DFT results

When rhombohedral Al2B2N3As (R3m) is calculated with TASK, the calculated energy gap is 0.0 eV.
We ran LDA on cubic Mg6GeO8 (Fm-3m) ((001) biaxial strain, ε_∥ = +1.6%, ε_⊥ = 0) and found that its calculated energy gap is 4.1 eV.
When W2Co3PtNi2 (Pmm2) is calculated with PBEsol, the calculated energy gap is 0.0 eV.
We ran optB86b-vdW on tetragonal PdSn3P4 (I-42m) and found that its calculated energy gap is 0.0 eV.
When orthorhombic ordered Ba0.5Ca0.5Pb2 (Pnma) (+4.5% (010) biaxial strain) is calculated with HSE06, the calculated energy gap is 0.0 eV.
When MnFePdNi5 (Amm2) is calculated with HSEsol, the calculated energy gap is 0.0 eV.
We ran r²SCAN+D4 on In2B2NAs3 (Amm2) (at 3 GPa) and found that its calculated energy gap is 0.0 eV.
When rhombohedral YGaCl6 (R-3) (lattice fixed to that of BiGaCl6) is calculated with DD-r²SCANH, the calculated energy gap is 5.6 eV.
We ran HSE06 on trigonal CaGeF6 (P-31c) and found that its calculated energy gap is 8.8 eV.
We ran HSE06 on orthorhombic USSe (Pnma) (+0.5% strain applied along the [100] axis) (remark: doubtful) and found that its calculated energy gap is 0.2 eV.
When tetragonal K2ZnCl2Br2 (I4/mmm) (lattice fixed to that of K2CdCl2Br2) is calculated with HSE06, the calculated energy gap is 4.1 eV.
We ran PBEsol on Ca3Ir2O6 (R-3c) and found that its calculated energy gap is 1.1 eV.
We ran M05 on rhombohedral Na2InBiI6 (R3) and found that its calculated energy gap is 3.2 eV.
We ran HSEsol on orthorhombic BaPtAl2 (Cmcm) and found that its calculated energy gap is 0.0 eV.
When monoclinic Nb3W6Mo2 (C2/m) is calculated with HSE06, the calculated energy gap is 0.0 eV.
We ran rVV10 on triclinic C10H8Cl2CuI2N2 (P-1) and found that its calculated energy gap is 0.6 eV.
We ran HSE06 on rhombohedral AgIn2Bi (R3m) and found that its calculated energy gap is 0.0 eV.
When CdHgSeTe (Pmm2) (+2% biaxial strain in the (010) plane) is calculated with r2SCAN, the calculated energy gap is 0.0 eV.
When Pt12CuNi2 (I4/m) is calculated with PBEsol, the calculated energy gap is 0.0 eV.
We ran r2SCAN on monoclinic In5Sn2 (C2/m) (+0.5% strain applied along the [100] axis) and found that its calculated energy gap is 0.0 eV.
When cubic BaRhSi (P2_13) (-3% (110) biaxial strain) is calculated with rMS-RPBEl, the calculated energy gap is 0.0 eV.
We ran MS-B86bl on orthorhombic silver thioarsenate (Pmn2_1) (shear strain of +2.25% between the [100] and [010] directions) and found that its calculated energy gap is 0.8 eV.
We ran r²SCAN+rVV10 on hexagonal Zr2Ir2InAl (P-6m2) and found that its calculated energy gap is 0.0 eV.
We ran DD-RSH-CAM on Li8SnPbO8 (Amm2) and found that its calculated energy gap is 5.2 eV.